r2SCAN meta-GGA predicts that Ti3Pd3GeSi2 (P-62m, hexagonal) (remark: metallic, and in good metals electrons carry most of the heat) has a bulk over shear modulus of 2.23, a longitudinal sound speed of 6.13 km/s, a transverse sound speed of 3.25 km/s, a mean sound speed of 3.63 km/s, a Debye temperature of 437 K and a minimum lattice thermal conductivity of 1.2 W/(m K). HSE06 hybrid DFT predicts that La3Fe4CmO12 (Pm) has a computed band gap of 3.63 eV. r2SCAN meta-GGA gives TiMoZn6 (P4/mmm, tetragonal) a bulk modulus of 133 GPa. r²SCAN+rVV10 shifted to the HSE06 gap gives ordered Cs1.5K0.5HgCl4 (P-3m1, trigonal) a refractive index at 589 nm (across c) of 1.68 and a refractive index at 589 nm (along c) of 1.77. r2SCAN meta-GGA gives ZrTa2NbB4 (Pmm2, orthorhombic) a mean Bader charge (Zr) of 1.49 e, a mean Bader charge (Ta) of 0.99 e, a mean Bader charge (Nb) of 1.10 e and a mean Bader charge (B) of -1.14 e. r²SCAN+U gives CaMnO2 (R-3m, rhombohedral) an electron density of states mass of 0.38 m_e, an effective density of conduction states at 300 K of 5.8e+18 per cm³, a distance to the next conduction band of its spin of 0.34 eV, a hole mass of 6.4 m_e, a hole density of states mass of 6.9 m_e and an effective density of valence states at 300 K of 4.5e+20 per cm³. r²SCAN+rVV10 gives K4H2S (I4_1/amd, tetragonal) an electron effective mass of 2.00 m_e. r²SCAN+U gives BaLaMnSnO6 (Cm, monoclinic) a Curie temperature of 38 K, a mean field temperature of 53 K, a Curie Weiss temperature of 53 K, a magnon bandwidth of 14 meV, a spin wave stiffness of 31 meV Å² and an exchange stiffness of 0.37 pJ/m. r²SCAN+U predicts that Ni3TeO6 (R-3, rhombohedral) has an electrons per atom (filled shells, O 2p) of 5.1 and a band centre from the valence band top (filled shells, O 2p) of -3.04 eV. r²SCAN+rVV10 gives SnIBr (P3m1, trigonal) an energy above hull of 38 meV/atom, a cohesive energy of 2.78 eV/atom, a density of 4.86 g/cm³ and a formation energy with spin-orbit coupling of -0.635 eV/atom. HSE06 hybrid DFT gives Sr2BN2Cl (Pnma) a computed least direct gap of 4.05 eV and a computed band gap with spin-orbit coupling of 3.89 eV. r2SCAN meta-GGA gives YRh3 (R-3m, rhombohedral) a shear modulus of 58.0 GPa, a Young's modulus of 157 GPa, a Poisson ratio of 0.35, a density of 9.65 g/cm³, a hydrostatic bulk modulus of 180 GPa and a universal anisotropy index of 1.4. r2SCAN meta-GGA predicts that CeNpO2Te (I4mm) has an electron density of states mass of 5.1 m_e, an effective density of conduction states at 300 K of 2.9e+20 per cm³, a distance to the next conduction band of its spin of 0.08 eV, a hole mass of 9.1 m_e, a hole density of states mass of 6.4 m_e and an effective density of valence states at 300 K of 4e+20 per cm³. r²SCAN+U shifted to the HSE06 gap gives AcVAsO6 (P312, trigonal) a refractive index at long wavelengths of 1.99, an electronic permittivity of 3.96, a refractive index at 589 nm of 2.03, a birefringence at long wavelengths of 0.055, a birefringence at 589 nm of 0.067 and a Abbe number of 29. r2SCAN meta-GGA gives ScAg4Sn (P6/mmm) a states at the Fermi level per eV per atom of its element (Sc 3d) of 0.89, a states at the Fermi level per eV per atom of its element (Ag 4d) of 0.049, a states at the Fermi level per eV per atom of its element (Sn 5s) of 0.028 and a states at the Fermi level per eV per atom of its element (Sn 5p) of 0.31. r2SCAN meta-GGA predicts that TlMnRuO6 (P312, trigonal) has a mean Bader basin volume (Tl) of 15.7 Å³, a mean Bader basin volume (Mn) of 6.6 Å³, a mean Bader basin volume (Ru) of 9.8 Å³ and a mean Bader basin volume (O) of 12.0 Å³.